At the RPBE//r2SCAN+rVV10 level, the reaction O-AlMeCl* + O3 → O-AlCl(OOOMe)* (oxidant's insertion; following O-H* + AlMe2Cl → O-AlMeCl* + CH4; the grafted Al is bonded to one O and two OH of the surface) on hydroxylated α-Al2O3(0001) with 15.3 bridging OH/nm² (A = 1.37 nm² per surface cell) (remark: not checked against measurements; a barrierless path may exist; a higher saddle may lie on the way; one determinant describes ozone poorly; the saddle covers only a later part of the step) shows a transition-state energy (relative to the separated reactants) of -0.59 eV.
At the r2SCAN meta-GGA level, a Zn substitutional on Sn in rutile stannic oxide in P4_2/mnm (net magnetization 3 μB (q = +1), 2 μB (q = 0)) (remark: the same atoms are lower as another defect; one charge would lose its carrier to a band) shows a mass-weighted displacement ΔQ between the charge states (+1/0) of 0.86 amu^½ Å and a largest displacement of an atom between the charge states (+1/0) of 0.05 Å.
At the PBEsol (partly with r2SCAN force constants) + T-matrix level, a Si substitutional on Ge in rutile germania (charge-neutral) (remark: not checked against measurements) shows a lowest resonant phonon-scattering frequency (sharp or broad, from the scattering phase shifts) of 5.9 THz.
According to PBEsol on rescaled r2SCAN geometries, a free-standing 1.09 nm diameter [0001] nanowire of Cu2Al3 in P-3m1 (32 atoms/cell, cell formula Al19Cu13) (remark: not checked against measurements) has an excess energy over the bulk crystal (0 K, surplus atoms referred to Cu metal) of 0.442 eV/atom and an excess energy per nominal surface area (0 K, surplus atoms referred to Cu metal) of 1.33 J/m².